Calculated properties

crystal & case & theory & remark & Bader charge of the kicked Si (before the kick) [e] & mean Bader charge of the Si bonded to it (before the kick) [e] \\
\hline
Si(110):H (1 H per top Si) + 4.8 HCl/nm² & recoil ejection of SiHCl2 from the surface, 1.25 nm² cell, 0 K, initial velocity along the outward normal given to the whole SiHCl$_{2}$ unit, which is anchored by 1 Si-Si bond and whose Si sits 1.91 Å below the top atom & r²SCAN & Bader's method divides the host's own bonds unreliably & 1.90 & 0.81 \\